DFT results

## AlN (P63mc), O on N's site at the perfect basal screw dislocation, Burgers vector 1/3⟨11-20⟩, line along ⟨11-20⟩, core structure: shuffle set, in the middle of a six-membered ring, one defect per 12.4 Å of line
r2SCAN results
shortest interatomic distance from O in the bulk crystal (charge state +1): 1.95 Å
Löwdin charge of O in the bulk, charge state +1: -0.77 e

## silicon (Fd-3m), Si-site O at a perfect (undissociated) screw dislocation, Burgers vector 1/2⟨110⟩, line along ⟨110⟩, core structure: glide set, reconstructed with a double period, one defect per 15.4 Å of line
r2SCAN results
shortest interatomic distance from O in the bulk crystal (charge state 0): 1.69 Å
Löwdin charge of O in the bulk, charge state 0: -0.78 e
bulk defect relaxation volume (q = 0): -13.0 Å³